Calculated properties

Hg5SSeTe3 in R3m, +2% uniaxial strain along [0001] by r²SCAN (remark: without LO-TO splitting) → top zone-centre optical mode 236 cm-1
Ge3SnO6 in R-3 by DD-RSH-CAM → theoretical energy gap 2.66 eV
Hf1 Na2 Rb2 Te4 in #21 by LDA → heat of formation -0.90 eV atom⁻¹
In2 La1 Ni1 Si1 in #44 by HISS → electronic density of states near the Fermi level (within about 0.2 eV) 0.189 states/eV per atom
CdPbF6 in R-3 by GGA-PBEsol (remark: without LO-TO splitting) → top zone-centre optical mode 521 cm-1
Al1 Se4 W1 in #65 by PET-OMAD-S (machine-learned potential) → minimum optical phonon frequency ω<sub>min</sub> at the Γ point (imaginary modes negative) -30.20 cm-1
Al1 Ni1 Zn1 in #131 by r²SCAN → electronic density of states near the Fermi level (within about 0.2 eV) 0.353 states/eV per atom, direction-averaged Drude plasma frequency 6.426 eV, ħω_p,ab 6.954 eV, c-axis Drude plasma frequency 5.210 eV, direction-averaged resistivity scaling figure of merit (ρ<sub>0λ</sub>) 10.30 10⁻¹⁶ Ω m², (ρλ)_ab 9.206 10⁻¹⁶ Ω m²
Fe4 Ni5 in #139 by GGA-PBEsol → transverse wave speed c<sub>T</sub> in a polycrystalline solid 2.920 km/s, Debye temperature Θ<sub>D</sub> from the average sound velocity 441.7 K
LaSc2Cu in P4mm by HSE06 (remark: without LO-TO splitting) → top zone-centre optical mode 197 cm-1
La2 Li1 S8 Y3 in #1 by GGA-PBEsol → reciprocal of the direction-averaged inverse hole effective mass 0.948 m_e, Hill-averaged shear modulus G<sub>H</sub> 39.34 GPa, Hill-averaged Young's modulus 100.5 GPa, Γ-point frequency of the computational cell's topmost phonon branch 308.9 cm-1, VRH Poisson's ratio 0.277, polycrystalline longitudinal sound velocity 5.261 km/s
MgZrIrCo in F-43m, +3% biaxial strain in the (110) plane, other dimensions held by HSE06 → electronic density of states near the Fermi level (within about 0.2 eV) 0.100 states/eV per atom, E<sub>strain</sub> 32.64 meV per atom, ⟨σ<sub>∥</sub>⟩ (tension positive) 10.59 GPa
Ag2 Cd1 Se2 Si1 Te2 in #5 by GGA-PBEsol → cell length a 13.42 angstrom, b-axis lattice constant 6.041 angstrom, lattice parameter c 6.014 angstrom, density ρ 5.797 g/cm^3, mean nearest-neighbour (NN) spacing 2.483 angstrom, β (conventional cell) 115.3 degrees